Within Stillinger-Weber (force field), Hg3S2Se (P3m1) (remark: without LO-TO splitting) is found to have a top zone-centre optical mode of 343 1/cm.
TaCo5 (Cmmm) was studied in LDA, where its computed VBM–CBM gap equals 0.00 eV.
LaPdGa2Si (Imm2) was studied in HSE06, where its density of electronic states g(E) within roughly 0.2 eV on either side of the Fermi level equals 0.205 states/eV per atom.
The (100) surface of PdAu2Sn6 (C2/m) (5.0 Å film) was studied in PBEsol, where its electron work function equals 4.43 eV.
Ta5Nb3 (P4/mmm) was studied in PET-OMAD-S (machine-learned potential), where its softest optical mode frequency at q = 0 (negative if unstable) equals 32.01 1/cm.
Within r2SCAN, a neutral vacancy on the lanthanum sublattice in La2Rh2Au (Cmmm) (relative to the pure elements, supercell of 25 atoms) is found to have a formation energy E_f of 3.82 eV.
Within r2SCAN+D3(BJ)-ATM, ZrIr2In(100) (I4/mmm) (8.6 Å thick) is found to have a density of electronic states g(E) within roughly 0.2 eV on either side of the Fermi level of 0.447 states/eV per atom.
A neutral vacancy on the zirconium sublattice in ZrTi3C2S2 (P3m1) (relative to the pure elements, supercell of 32 atoms) was studied in PET-OMat-S (machine-learned potential), where its formation energy E_f equals 4.25 eV.
Sr3Cu2AgZn3 (P-62c) was studied in PET-OMat-S (machine-learned potential), where its highest Gamma-point phonon wavenumber of the calculated cell equals 157.7 1/cm.
Be substituting for Si in B20 CoSi (P213) (25% Be) was studied in PBEsol (remark: doubtful: the moment doesn't fit the electron count, so bands are partly filled on this k-mesh), where its computed energy separation between the highest filled and lowest empty states equals 0.000 eV.
Within HSE06, Hf2TiN2(001) (C2/m) (16.9 Å thick) is found to have a computed VBM–CBM gap of 0.00 eV.
Pt3B (P222_1) was studied in HSE12s, where its density of electronic states g(E) within roughly 0.4 eV on either side of the Fermi level equals 0.348 states/eV per atom.
A tungsten dopant on a nickel site in Co3Ni (P6_3/mmc) (1 of 6 replaced) was studied in PBEsol, where its substitution energy equals 0.70 eV.
Within HSE06+D3(BJ), Sb7As (Fmm2) (remark: doubtful: it includes the strain energy of another functional's geometry) is found to have a mixing energy relative to Sb and As in the Imma structure of 12.08 meV atom⁻¹.
Within PBEsol, Ca4Cd2AsPSb2 (Cm) is found to have a V/N of 26.5 Å³ per atom.
Within HSE06, a neutral vacancy on the silver sublattice in HfAuAg (I4mm) (simulation box of 27 atoms) is found to have a density of electronic states g(E) within roughly 0.4 eV on either side of the Fermi level of 0.365 states/eV per atom.